1. orthorhombic LiZrNbAu (Pmm2): RPBE near-Fermi-level density of states (DOS, window half-width ≈ 0.2 eV) 0.861 states/eV per atom
2. monoclinic HfTi₃Si₄ (Pm): r2SCAN+rVV10 near-Fermi-level density of states (DOS, window half-width ≈ 0.2 eV) 0.268 states/eV per atom
3. tetragonal GeZn₃O₄ (P4/mmm): PBE near-Fermi-level density of states (DOS, window half-width ≈ 0.2 eV) 0.063 states/eV per atom
4. trigonal RuNiBi₂ (P3̄m1): r²SCAN near-Fermi-level density of states (DOS, window half-width ≈ 0.2 eV) 0.655 states/eV per atom, mean magnitude of the group velocity on the Fermi surface 5.381 10⁵ m/s
5. orthorhombic CoAg₂Cu (Pmm2): PBE near-Fermi-level density of states (DOS, window half-width ≈ 0.2 eV) 0.935 states/eV per atom, mean magnitude of the group velocity on the Fermi surface 2.739 10⁵ m/s, near-EF spin polarization -67.59 %, max. atomic spin moment ms 1.676 μ_B
6. HfSnS4 (R-3m): PBE near-Fermi-level density of states (DOS, window half-width ≈ 0.2 eV) 0.567 states/eV per atom
7. cubic CuPdNiGa (F4̄3m): PBE near-Fermi-level density of states (DOS, window half-width ≈ 0.2 eV) 0.543 states/eV per atom, mean magnitude of the group velocity on the Fermi surface 5.531 10⁵ m/s
8. ZnGeN2 (P-6m2): PBE+D3(BJ) near-Fermi-level density of states (DOS, window half-width ≈ 0.2 eV) 0.371 states/eV per atom, mean magnitude of the group velocity on the Fermi surface 3.293 10⁵ m/s
9. tetragonal TaSbSe₅ (I4mm): LAK near-Fermi-level density of states (DOS, window half-width ≈ 0.2 eV) 0.441 states/eV per atom
10. WMoGe2Si2 (Cmmm), +1.5% shear strain between [100] and [010]: PBE near-Fermi-level density of states (DOS, window half-width ≈ 0.2 eV) 0.165 states/eV per atom, strain energy per atom 1.761 meV atom⁻¹, τ_shear 2.542 GPa
11. Heusler YbAu₂In, ε_biax = +0.75% in the (111) plane: LDA (VWN) near-Fermi-level density of states (DOS, window half-width ≈ 0.2 eV) 1.167 states/eV per atom, mean magnitude of the group velocity on the Fermi surface 3.369 10⁵ m/s
12. tetragonal Fe₂Co₂Ni₃ (I4mm): PBEsol near-Fermi-level density of states (DOS, window half-width ≈ 0.2 eV) 1.002 states/eV per atom, near-EF spin polarization -66.15 %, max. atomic spin moment ms 2.603 μ_B
13. tetragonal Si₅C₃Ge₂ (I4̄m2), uniaxial strain ∥ [001]: +1.2%: PBEsol near-Fermi-level density of states (DOS, window half-width ≈ 0.2 eV) 0.230 states/eV per atom, uniaxial stress (tension positive) 2.045 GPa
14. orthorhombic IrNiGe₂ (Pmn2₁): PBE near-Fermi-level density of states (DOS, window half-width ≈ 0.2 eV) 0.198 states/eV per atom
15. orthorhombic Pd (palladium) (Cmcm): AM05 near-Fermi-level density of states (DOS, window half-width ≈ 0.2 eV) 1.643 states/eV per atom, mean magnitude of the group velocity on the Fermi surface 3.177 10⁵ m/s, energy per atom referenced to the I4/mmm structure 130.6 meV atom⁻¹
16. trigonal HfZrTiN₃ (P3m1), ε_biax = +1.5% in the (0001) plane: LAK near-Fermi-level density of states (DOS, window half-width ≈ 0.2 eV) 0.356 states/eV per atom